At the r2SCAN meta-GGA level, Cs$_{2}$PtH$_{4}$ (#139) shows a volume of 24.3 Å³ per atom.
According to r2SCAN meta-GGA, LiLaRh$_{4}$B$_{4}$ (#22) has a volume of 14.3 Å³ per atom.
At the DFT (PBE) level, KGdGeS4 (P21) shows a largest atomic moment of 6.90 μB, a magnetisation of 0.00 T and a lead of parallel spins over the best other order of -1 meV per magnetic atom.
According to HSE06 hybrid DFT, LuAcWO$_{6}$ (#163) has a computed least direct gap of 4.73 eV.
At the r2SCAN meta-GGA level, V$_{5}$C$_{3}$H$_{2}$ (#166) shows a magnetic moment of 0.00 μB per atom.
According to r2SCAN meta-GGA, trigonal Ni2OsC6N6 (P-31m) has a volume of 13.0 Å³ per atom.
At the r2SCAN+U level, CuMnO$_{3}$ (#2) shows a density of 5.71 g/cm³ and an energy above competing phases of 7 meV/atom.
At the r2SCAN+U level, Y2VO5 (C2/c) shows a formation energy of -3.40 eV per atom.